- SiO2(101) (α-cristobalite, single SiOH: 4.9 nm⁻²), Cl atom (in Cl2HHfSe; bonded to Hf; one of 2 alike) of the adsorbed product of the step O-HfCl3* + H2Se → O-HfCl2(SeH)* + HCl (earlier: HfCl4 binds at O-H and loses Cl as HCl), coverage 0.61 per nm²: r2SCAN+rVV10 (remark: the product may have lower forms) bond length d(Cl-Hf) 2.32 Å, height relative to the topmost heavy atom of the surface before adsorption 2.8 Å